First-principles data

We ran r2SCAN ΔSCF on r2SCAN+rVV10 geometries on a surface Al atom (bonded to 3 O, and to F of the adsorbate; 0.2 Å below the adsorbate-free surface's top heavy atom) beside intact adsorbed WF6 on clean amorphous Al₂O₃ surface (coverage 0.90 per nm²) (remark: its lab check passed, but had no case like this; one small patch, and a learned potential made the glass; partly dissociated, with a bond stretched by over 18%; its calibration, in a metal, may not carry over; at best metastable, as a reacted form is lower) and found that its Al 2p3/2 BE (vs. E_vac of the adsorbate-free surface, one-point calibration to experiment) is 80.44 eV.

We ran RPBE//rev-vdW-DF2 on the reaction Al(C2H5)I* → AlI* + C2H5* on Al-terminated D023-ZrAl3(110) (remark: this method puts whole depositions too far uphill) and found that its reaction energy at infinite separation of the adsorbed species is 0.33 eV.

When a Ga atom (in C2H6GaO; bonded to O and C, and to 2 O of the surface) of the adsorbed product of the step O-GaEt2* + H2O → O-GaEt(OH)* + C2H6 (earlier: GaEt3 binds at O-H and loses Et as C2H6) on a-InGaZnO₄ (6.9 OH/nm²) (coverage 0.86 per nm²) is calculated with r2SCAN ΔSCF on r2SCAN+rVV10 geometries (remark: not checked against measurements; one small patch, and a learned potential made the glass; the surface is metastable, as it has a lower form; the product may have lower forms), the Ga 2p3/2 XPS binding-energy shift referenced to Ga bonded to 3 C in gaseous Ga(C2H5)3 is -0.75 eV, the initial-state part of the Ga 2p3/2 shift (relative to Ga bonded to 3 C in gaseous GaEt3) is -0.19 eV and the final-state (screening) part of the Ga 2p3/2 shift (relative to Ga bonded to 3 C in gaseous GaEt3) is -0.56 eV.

We ran r2SCAN ΔSCF on P_In-Mg_In in InP (charge -1, atom: P with 3 P at 2.21 to 2.26 Å, part of the defect) (remark: such values missed their lab check, which had only other elements; one k-point can split like atoms by about 0.3 eV) and found that its ΔE_B(P 2p) relative to the perfect crystal is 1.41 eV, its initial-state contribution to the P 2p core-level shift relative to the perfect crystal is 1.23 eV and its screening contribution to the P 2p binding-energy shift with respect to the pristine crystal is 0.18 eV.

When BN (space group P6₃/mmc, No. 194) (layered hexagonal structure, in shear on (0001) along [1-100], other stresses relaxed) is calculated with r2SCAN+rVV10, the volumetric strain at a shear strain of 8.8% is 0.5 %, the volumetric strain at a shear strain of 9.6% is 0.6 % and the volumetric strain at a shear strain of 10.5% is 0.7 %.

We ran r2SCAN-D4/SMD//B3LYP-D4 on the aqueous-phase reaction of HF with SiH₂(SiH₃)-SiH₃ (Si cluster model) that breaks the Si-Si bond (2 further explicit waters, etchant at 1 mol/L, associative path) (remark: this method missed its lab check; the change with temperature is unreliable) and found that its decadic logarithm of the Eyring–Polanyi rate per bond in s⁻¹ at 80 °C with etchant at 1 mol dm⁻³ is -5.6.

We ran r2SCAN+rVV10 on the band of the O-H stretch of weakly hydrogen-bonded OH bonded to Si (the higher in wavenumber of 2 such; 2 modes per cell) at the reacting site before the step O-SiMe3* + AlMe3 → O-AlMe2* + SiMe4 (earlier: SiMe3(NMe2) binds at O-H and loses NMe2 as HNMe2) on α-cristobalite SiO2(101) with 4.9 single silanols per nm² (1.6 nm² cell) (remark: such values missed their lab check in r2SCAN+rVV10) and found that its intensity-weighted ⟨ν̃_harm⟩ is 3751 cm^-1 and its harmonic wavenumber after deuteration (H → D) is 2732 cm^-1.

When initially bare Si₀.₅Ge₀.₅(100)-p(2×2) with buckled dimers after adsorption of 6.5 H per nm² (1.23 nm² cell) is calculated with r2SCAN+rVV10 (remark: one random arrangement of the alloy), the number of back bonds broken in the simulation cell is 0.

We ran HSE06 on an O vacancy defect near the interface of an amorphous SiO₂ film with a β-Ga₂O₃(2̄01) substrate (3.7 Å into the β-Ga2O3 from interface 1, at a site bonded to 3 Ga) (remark: one site in one model; shallow levels aren't counted; a nearby site is lower; a lower state of another sort isn't counted) and found that its favoured charge state q at E_F = E_VBM of β-Ga₂O₃ is 2 e and its favored defect charge state with the Fermi level at E_C of β-Ga₂O₃ is 0.00 e.

We ran r²SCAN on H segregated at the Σ3 (111)[11̄0] symmetric tilt grain boundary in fcc Al (one solute atom per 0.83 nm²) (remark: not checked against measurements) and found that its E_seg^FS (interstitial site in bulk Al → most stable site on either fracture surface, negative = bound) is -0.59 eV.

We ran HSEsol on Ca on Ga's site next to Cl on O's site in β-Ga2O3 (space group C2/m) (in its lowest form at each charge) (remark: not checked against measurements) and found that its relaxation volume for q = +2, E_F at the VBM is 19.0 Å^3 and its relaxation volume of the defect with charge +2, electron chemical potential at the CBM is 33.2 Å^3.

When an O atom (bonded to 3 In; to 4 In without the defect; 2.83 Å from the defect) at an O vacancy with one H 2.8 Å away (charge -1; as H on metal; the missing O was bonded to 2 In and 1 Zn; the metals nearest to the vacant site are In at 1.8 Å, Zn at 1.9 Å, In at 2.5 Å, Zn at 2.7 Å and In at 3.6 Å) in In-Zn-O in the amorphous phase (In:Zn at. ratio 5:1) is calculated with r²SCAN (remark: such values missed their lab check; a learned potential made the glass; it may ionize in a larger cell; metals trap two of the electrons, and in HSE06 such forms are almost never as stable as charge +1), the NQCC C_Q for ¹⁷O is 3.45 MHz and the η_Q is 0.60.

When Vac_O-N_O in zircon-type ZrSiO₄ (charge +3) is calculated with r²SCAN (remark: such values missed their lab check), the O 1s binding energy shift from the defect-free crystal in the initial-state approximation, for one atom 4.0 Å from the defect centre (lower value of 2 site types at this distance) is 0.72 eV, the initial-state O 1s core-level shift (CLS, binding-energy scale) from pristine bulk for one atom in the shell 4.0 Å from the defect center, higher in value of the shell's 2 site classes is 1.12 eV and the ΔE_B(O 1s) w.r.t. perfect bulk (initial-state approx., 1 atom, 5.3 Å from defect center) is 1.63 eV.

We ran r²SCAN on an O atom (bonded to 2 Ga and 1 Zn; 2.64 Å from the defect) at an O vacancy holding two H (charge 0; as two H on metals; the missing O was bonded to 3 Ga; nearest metals Ga at 1.8 Å, Ga at 2.1 Å, Ga at 2.2 Å, Zn at 3.4 Å and Ga at 3.5 Å) in Ga-Zn-O in the amorphous phase (Ga:Zn at. ratio 2:1) (remark: not checked against measurements; a learned potential made the glass; with the core hole its sign may differ) and found that its O 1s binding energy shift without final-state effects, relative to the O average in the defect-free film is 0.39 eV and its ΔE_B(O 1s, initial state) with respect to the same site in the defect-free cell is 0.28 eV.

When oxygen vacancy in amorphous indium–magnesium oxide (In:Mg atomic ratio 5:1) (Fermi level at the conduction band minimum, against ½O2) is calculated with r²SCAN (remark: a learned potential made the glass; not checked against measurements; some of its traps are shallow in r2SCAN, and may ionise in a larger cell), the standard deviation of the defect formation energy across sites (q = 0) is 0.42 eV.

When the reaction Zn-O + H2 → Zn-H + H-O of one molecule with one Zn-O bond in a-ZnSnO₃ (at one 2.07 Å bond picked as typical, with the attacked Zn bonded to 4 O, and the leaving O to 3 Zn and 1 Sn at angles of 80°, 109° and 125° to the bond) is calculated with transition-state theory on r2SCAN+rVV10 (remark: not checked against measurements; a learned potential made the glass; other bonds change too; reducing the cations instead may be far more favourable; includes the molecule's move from another atom, where it may react more easily; a higher saddle may lie on the way; no tunnelling or back reaction), the log10(A/s⁻¹) at 25 °C (ZPE term included in A) is 13.7, the log10(A/s⁻¹) at 400 °C (ZPE term included in A) is 13.4 and the log10(A/s⁻¹) at 900 °C (ZPE term included in A) is 13.2.

We ran HSE06 ΔSCF on r2SCAN geometries on Au on Si's site next to interstitial Li in diamond cubic Si (space group Fd-3m) (charge -2, atom: Li with 1 Au at 2.40 Å and 9 Si at 2.48 to 2.76 Å, part of the defect) (remark: such values missed their lab check, which had only other elements; one k-point can split like atoms by about 0.3 eV) and found that its Li 1s core-level binding energy shift relative to interstitial Li in charge state +1 is -1.89 eV.

When a shorted capacitor of polar (Pca21) Hf0.5Zr0.5O2 (001) between RuAl(110) electrodes (8 cation planes thick, ordered alloy, CsCl-type RuAl strained to fit the film, abrupt single-domain model, polarization counted from cubic fluorite, with 1/2 O added for each outermost cation at its top interface, polarized away from the top interface) is calculated with PBEsol on r2SCAN+rVV10 geometries (remark: not checked against measurements; includes any change in the interface's reconstruction), the ΔE vs. stoichiometric interface (ref. O₂, 0 K, no correction) is -3.32 eV per O added.

When vanadium at a substitutional site in Ge (at the measured lattice, charge -1, spin 1, about Td symmetry, nucleus: Ge with 4 Ge at 2.44 to 2.45 Å, 4.02 Å from the atom with the most spin, mean of 12 alike) is calculated with HSE06 (remark: the isotropic part lacks core polarization), the a_iso(⁷³Ge) is -2.56 MHz and the ⁷³Ge anisotropic hf coupling A_aniso (A∥ = A_iso + 2A_aniso) is -0.06 MHz.

We ran r²SCAN on an O atom (neighbours Ga at 1.86 Å (which has 4 O), In at 2.08 Å (5 O), In at 2.09 Å (6 O)) in non-crystalline In–Ga–Zn oxide with [In]:[Ga]:[Zn] = 2:3:1 (defect-free, quenched sample 5) (remark: not checked against measurements; a learned potential made the glass) and found that its O 1s binding energy shift without final-state effects, relative to the O average in the defect-free film is -0.18 eV.

We ran harmonic transition-state theory on optB88-vdW//rev-vdW-DF2 on H₂O* dissociation to OH* + H* on N(CH₃)₂/Mo(110) with 4.5 N(CH₃)₂ species/nm² (1.12 nm² cell) (remark: the same calculation in rev-vdW-DF2 missed its lab check on clean surfaces' barriers; the layer rearranges into a higher form than its reference, and a lower one may exist) and found that its log10 of the forward rate constant in s⁻¹ at 200 °C is 9.8, its log10 of the forward rate constant in s⁻¹ at 300 °C is 10.2, its log10 of the forward rate constant in s⁻¹ at 400 °C is 10.5 and its log10 of the reverse rate coefficient in s⁻¹ per surface site at 300 °C, for unit coverages of the reacting species is -1.5.

When a C atom (in CO; bonded to O, and to 3 Cu of the surface) of the adsorbed product of the step CCTBA → CO* + C11H10Co2O5* (CCTBA dissociates at its Co-C bond) on bare Cu(111) slab (coverage 1.14 per nm²) is calculated with r2SCAN+rVV10 (remark: the product may have lower forms), the C–O bond length is 1.17 angstrom, the shortest C–Cu_surf bond distance is 2.01 angstrom, the d_max(C–Cu) to the surface is 2.04 angstrom and the height along the surface normal, measured from the adsorbate-free slab's topmost heavy atom is 1.4 angstrom.

When the reaction Zr-O + H2 → Zr-H + H-O of one molecule with one Zr-O bond in amorphous Zr2Al2O7 (at one 2 Å bond picked for a low product, with the attacked Zr bonded to 6 O, and the leaving O to 3 Zr at angles of 103° and 126° to the bond) is calculated with r2SCAN+rVV10 (remark: barely checked against measurements; a learned potential made the glass; other bonds change too; probably about 0.2 eV too low, to judge by coupled cluster on molecules; the search is unsure in glasses with a metal; includes the molecule's move from another atom, where it may react more easily; the attacked bond doesn't fully break), the activation energy relative to the molecule's lowest-energy state next to the bond is 0.59 eV.

When the gas-phase abstraction HfF4 + GeH3 → HfF3 + GeH3F is calculated with ωB97X-D3(BJ), the entropy of the doublet transition state relative to the separated reactants at 298 K and 1 bar is -134.0 J/(mol K) and the ZPE correction to the doublet barrier height measured from the isolated reactants is 9.2 kJ mol⁻¹.